Computed values

H at the Σ5 (210)[001] symmetric tilt grain boundary in fcc Cu, interstitial, 7.0 solute atoms per nm² by r²SCAN + Landauer transport (remark: this method missed its lab check on pure metals' clean boundaries) → ΔRA relative to the clean boundary 0.151 fΩ m², area-specific resistance 0.293 fΩ m², mean electron reflection probability 25.4 %, Landauer conductance divided by cross-sectional area 0.8642 ×10¹⁵ S/m²